Crystal & Space group & Case & Theory & Remark & Surface formation energy [J/m2] \\
\hline
rock-salt BiLu & - & (001) facet, 18.4 Å film & DFT-PBEsol & - & 0.6 \\
rhombohedral PdPtSi4 & R-3m & (11-20) facet, 8.7 Å film & DFT-PBEsol & doubtful: it includes the strain energy of another functional's geometry & 1.0 \\
c-BN & - & (110) facet, 9.0 Å film & DFT-r2SCAN & doubtful: it includes the strain energy of another functional's geometry & 3.0 \\
wurtzite InSb & P63mc & (10-10) surface, 8.0 Å film & DFT-PBEsol & - & 0.4 \\
tetragonal Bi2O2Se & I4/mmm & (100) facet, 5.8 Å film & DFT-r2SCAN & doubtful: it includes the strain energy of another functional's geometry & 0.9 \\
orthorhombic Ni3Hf2Si4 & Cmce & (110) facet, 4.8 Å film & PET-OMat-S (machine-learned potential) & - & 1.8 \\
MgZn & Pmmn & (100) surface, 9.3 Å film & DFT-PBE & - & 0.6 \\
monoclinic LaBa2SbO6 & C2/m & (010) facet, 9.1 Å film & MACE-MPA-0 (machine-learned potential) & - & 1.2 \\
monoclinic SnZnO3 & C2/m & (001) facet, 18.0 Å film & rigid-ion Morse (force field) & - & 1.1 \\
L10 AuCu & P4/mmm & (110) surface, 8.1 Å film & DFT-PBEsol & doubtful: it includes the strain energy of another functional's geometry & 1.5 \\
WC-type NbN & - & (11-20) facet, 13.2 Å film & PW91 & doubtful: it includes the strain energy of another functional's geometry & 2.9 \\
wurtzite CdSe & P63mc & (10-10) surface, 14.9 Å film & bond-order (force field) & - & 0.6 \\
orthorhombic ZnPd2 & Pnma & (010) facet, 8.4 Å film & DFT-PBE & - & 1.3 \\
NaLaOSe & R3m & (11-20) surface, 12.0 Å film & DFT-PBE & - & 0.4 \\
tetragonal gamma-AlLiO2 & - & (001) facet, 6.3 Å film & WC & doubtful: it includes the strain energy of another functional's geometry & 1.6 \\
monoclinic ZrHfCo4Si4 & C2/m & (010) facet, 3.7 Å film & DFT-PBEsol & - & 2.6 \\
tetragonal CuO & P42/mmc & (101) facet, 10.2 Å film & PET-OMat-S (machine-learned potential) & - & 0.7 \\
tetragonal CuCa2O2Cl2 & I4/mmm & (100) facet, 9.6 Å film & MACE-MPA-0 (machine-learned potential) & - & 0.8 \\
HfOS & P213 & (001) surface, 11.3 Å film & MACE-MPA-0+D3(BJ) (machine-learned potential) & - & 1.8 \\
Ca2CuO3 & Immm & (010) surface, 3.8 Å film & revPBE & doubtful: it includes the strain energy of another functional's geometry & 1.0 \\
cuprite-type Ag2O & - & (111) facet, 5.4 Å film & DFT-PBEsol & - & 0.6 \\
monoclinic WNbSi4 & C2/m & (100) facet, 4.0 Å film & DFT-PBEsol & - & 2.4 \\
strontianite (SrCO3) & Pnma & (001) surface, 16.8 Å film & PBEsol+D3(BJ) & doubtful: it includes the strain energy of another functional's geometry & 1.0 \\
orthorhombic Fe2SrO3 & Cmmm & (100) facet, 5.8 Å film & MACE-MPA-0 (machine-learned potential) & - & 0.9 \\